Computed values

formula, space group, system, functional, remark, result
Co/Si-terminated CoSi2(110): SiCl2OC(CH3)(CHC(CH3)(O))* -> acac* + SiCl2*, -, acac: acetylacetonate, harmonic transition-state theory on rev-vdW-DF2, this method missed its lab check on barriers, "log10 of the forward rate constant in s⁻¹ (200 °C) 7.8; log10 of the forward rate constant in s⁻¹ (300 °C) 8.7; log10 of the forward rate constant in s⁻¹ (400 °C) 9.3; log10 of the backward rate constant in s⁻¹ (300 °C, per site at unit coverages) 10.4"
protonolysis reaction RuHF4(g) + H2(g) → RuH2F3(g) + HF(g), -, -, ωB97X-D3(BJ), -, H-F distance (new bond in the second product) 0.93 Å; H-F Mayer bond order (new bond in the second product) 0.97
near-interface O vacancy complexed with 2 H atoms at o-Hf0.5Zr0.5O2(100)/a-Al2O3, -, 0.7 Å into the amorphous Al2O3 from interface 1, TASK, one site in one model; shallow levels aren't counted; the passivant doesn't stay bonded at the defect, stable charge with the Fermi level at the VBM of orthorhombic Hf0.5Zr0.5O2 4 e; stable charge with the Fermi level at the CBM of orthorhombic Hf0.5Zr0.5O2 0.00 e
aqueous [Mo(C2H6O7P2)(H2O)4]⁺, -, "octahedral, quartet, ligand bound by 2 phosphoryl O, protonated at alcohol O and phosphoryl O ×2; ligand, in any protonation state: 1-hydroxyethane-1,1-diphosphonate", ωB97M-V/SMD//B3LYP-D4 with 12 explicit outer waters, -, total intrinsic atomic orbital charge on the outer waters 0.54 e
non-crystalline In–Ga–Zn oxide with [In]:[Ga]:[Zn] = 3:1:1, -, "In atom (bonded to 5 O; 3.84 Å from the defect) at an O vacancy holding one H (charge -1; as H on metal; the missing O was bonded to 2 In and 2 Zn; nearest metals Zn at 1.7 Å, In at 1.9 Å, Zn at 2.2 Å, In at 2.4 Å and Zn at 3.3 Å)", LAK on r2SCAN geometries, "such values missed their lab check, which had only other elements; a learned potential made the glass; it may ionize in a larger cell; metals trap two of the electrons, and in HSE06 such forms are almost never as stable as charge +1", quadrupole coupling C_Q of ¹¹⁵In 179 MHz
polar orthorhombic (Pca21) Hf0.25Zr0.75O2 with La on 12.5% of the cation sites and compensating vacancies on 3.12% of the O sites, -, "stress-free, one quasi-random Zr21Hf7La4O62 cell, single domain, axis 1 the long one and 3 along the polarization as counted from fluorite", HSE06, not checked against measurements; the polar phase is strongly distorted, "piezoelectric constant d33 -0.6 pm/V; piezoelectric constant d31 -2.6 pm/V; piezoelectric constant d32 -1.4 pm/V; piezoelectric constant d15 -0.6 pm/V; piezoelectric constant d24 8.4 pm/V; piezoelectric constant d33,f of a clamped film (along c) -1.62 pm/V"
AlH(EtCp) adsorbed on Al-terminated Ni2Al3(10-11), -, -, rev-vdW-DF2, -, net Bader charge on the adsorbate -0.64 e; work function change on adsorption (one adsorbate per 1.21 nm²) -0.44 eV; highest harmonic wavenumber of the adsorbate 3148 cm-1
hydroxylated m-HfO2(-111) slab with 2.3 singly coordinated and 2.3 bridge-bonded OH groups per nm² of surface, -, "Ti atom (bonded to 4 I, and to O of the surface) of intact adsorbed TiI4, coverage 0.76 per nm²", r2SCAN ΔSCF on r2SCAN+rVV10 geometries, not checked against measurements; a bond of the surface opens; less sure for a transition metal in a compound, initial-state part of the Ti 2p3/2 shift (relative to Ti bonded to 4 I in gaseous titanium tetraiodide) 0.07 eV
gaseous S(OtBu)2⁻, -, "doublet, anion of: bis(tert-butoxo)sulfur", ωB97X-D3(BJ), -, S-O distance (center to ligand) 1.870 Å; O-S-O angle 157 degrees
Al3Ru2, I4/mmm, "vanadium-for-Al substitution, the lowest of the inequivalent sites, rich limits set by the pure elements or spontaneous vacancies, ignoring other compounds", optB86b-vdW on r2SCAN geometries, not checked against measurements, "solution energy (Ru-rich, V from bulk V) -0.65 eV; solution energy (Al-rich, V from bulk V) 0.47 eV"
"splitting of SiH3SiH2SiH2* into SiH2SiH2* and SiH3* on the (010) face of NiSi terminated by nickel and silicon (b the shortest axis, c the longest)", -, -, rev-vdW-DF2, -, Si-Si distance in the transition state (breaking bond) 3.30 Å; magnitude of the transition state's imaginary frequency (rigid slab) 125 cm-1; net Bader charge on the adsorbate in the transition state 0.15 e; zero-point correction to the forward barrier -0.02 eV
4H-SiC, -, "C–Mg complex (C_i–Mg_Si), on the quasi-cubic site of Si, net spin 1 μB at charge -1 and 0 μB at charge -2", HISS, such values missed their lab check, vertical emission energy if radiative (electron capture at charge -1) 0.23 eV; vertical photoionization energy (electron release from charge -2) 1.41 eV; vertical emission energy if radiative (hole capture at charge -2) 2.27 eV; vertical photoionization energy (hole release from charge -1) 3.45 eV
TaC, Fm-3m, He diffusing interstitially, RPBE on rescaled r2SCAN geometries, not checked against measurements; the barrier differs much at the rougher settings that chose the path, migration barrier for diffusion in three dimensions (without zero-point energy) 0.66 eV; migration barrier for diffusion in three dimensions (with zero-point energy from r2SCAN) 0.63 eV
pristine MgO(100), -, "surface O atom (bonded to 4 Mg, and to C of the adsorbate; 0.5 Å above the adsorbate-free surface's top heavy atom) beside intact adsorbed hexafluoroacetylacetone (enol), coverage 0.71 per nm²", PBEsol ΔSCF on r2SCAN+rVV10 geometries, "its lab check passed, but had no case like this; at best metastable, as a reacted form is lower; a bond of the surface opens", "core-level O 1s binding energy (from the vacuum level of the adsorbate-free surface, calibrated to one measured line) 536.22 eV; core-level O 1s binding-energy shift (relative to the substrate's own line) 2.18 eV"
HCOOH* → CHOH* + O* on Pt(111), -, -, rev-vdW-DF2, this method missed its lab check, activation barrier from the adsorbed reactant 1.47 eV; energy of the transition state relative to the gas-phase reactant 0.86 eV
a-In-Ge-O (In:Ge = 5:1) containing an H_i defect, -, "Fermi level at the conduction band minimum, against ½H2", HSE06 (relaxed in HSE06), "a learned potential made the glass; the activation energy is too high, to judge by measurements on In-Ga-Zn oxides", standard deviation over samples of the lowest formation energy plus long-range migration barrier (charge +1) 0.17 eV
interstitial H atom in the vicinity of the a-La2O3/a-SiO2 interface, -, "4.0 Å into the amorphous La2O3 from interface 1, bonded to 1 O at charge +2, bonded to 2 La at charge -1", TASK, "one site in one model; the H stays a proton, with its electrons on the stack's own atoms; not converged with the cell's size; a charge may be bound only by the small cell; its depth differs with its charge; the same calculation in HSE06 missed its lab check", effective correlation energy U (charge +1) 3.85 eV
amorphous oxide of In and Ga in the atomic ratio 1:5, -, "O atom (bonded to 1 In and 2 Ga at 1.82 to 2.11 Å) (the lower in coupling of 2 such), defect-free, quenched sample 6", LAK on r2SCAN geometries, such values missed their lab check; a learned potential made the glass, quadrupole coupling C_Q of ¹⁷O 4.35 MHz
alpha-GaN, -, "Cd–B complex (CdGa–BGa), charge 0, spin 1/2, about C1 symmetry, nucleus: N with 1 B at 1.65 Å and 3 Ga at 2.00 to 2.01 Å, 2.51 Å from the atom with the most spin", DD-PBE0 on HSE06 geometries, -, isotropic ¹⁴N hyperfine coupling a 12.1 MHz; axial ¹⁴N hyperfine coupling b (A∥ = a + 2b) 4.62 MHz; quadrupole coupling eQVzz/h of ¹⁴N 1.01 MHz; net spin on the atom (in its Voronoi cell) 0.086 electrons
non-crystalline In–Ga–Zn oxide with [In]:[Ga]:[Zn] = 3:1:2, -, "O atom (neighbours Zn at 2.02 Å (which has 4 O), In at 2.10 Å (5 O), In at 2.17 Å (5 O), Zn at 2.39 Å (5 O)), defect-free, quenched sample 5, 1 eV broadening, energy scale calibrated to ZnO's measured peak", r2SCAN with half a core hole, not checked against measurements; a learned potential made the glass, peak cross-section of the O K-edge absorption (1st of 3 peaks) 0.85 Mb; peak cross-section of the O K-edge absorption (2nd of 3 peaks) 0.90 Mb; peak cross-section of the O K-edge absorption (3rd of 3 peaks) 0.53 Mb
Hf0.5Zr0.5O2 in the tetragonal P42/nmc structure with Se substituted on 1.56% of the anion sites, -, "stress-free, one quasi-random Hf16Zr16O63Se cell", PBEsol, "the same calculation in r2SCAN+rVV10 missed its lab check; the tetragonal cell is distorted, and is tetragonal only on average", mean static permittivity (at fixed strain) 56.4; lowest principal static permittivity (at fixed strain) 20.7; middle principal static permittivity (at fixed strain) 59.0; highest principal static permittivity (at fixed strain) 89.5
alpha-quartz SiO2, -, "Hf–B complex (HfSi–BSi), charge 0, spin 1/2, about C1 symmetry, nucleus: Si with 4 O at 1.60 to 1.61 Å, 4.26 Å from the atom with the most spin", r2SCAN on HSE06 geometries, the isotropic part lacks core polarization, isotropic ²⁹Si hyperfine coupling a -1.64 MHz; axial ²⁹Si hyperfine coupling b (A∥ = a + 2b) -0.26 MHz
zinc blende GaAs, -, "H–S complex (H_i–S_As), charge +1, spin 1/2, about C3v symmetry, nucleus: As with 4 Ga at 2.42 to 2.46 Å, 3.64 Å from the atom with the most spin, mean of 3 alike", DD-PBE0 on HSE06 geometries, this charge is never the stable one, quadrupole coupling eQVzz/h of ⁷⁵As 11.5 MHz; net spin on the atom (in its Voronoi cell) 0.006 electrons
a 4-atom Rh cluster on bare wurtzite ZnO(10-10), -, "lowest form found, unreacted with the surface", rev-vdW-DF2, the same calculation in r2SCAN+rVV10 missed its lab check; the intact adatom is only metastable; its magnetic state differs between methods, binding energy per atom against isolated adatoms (positive if bound) 1.38 eV; energy to detach one atom as an isolated adatom 1.87 eV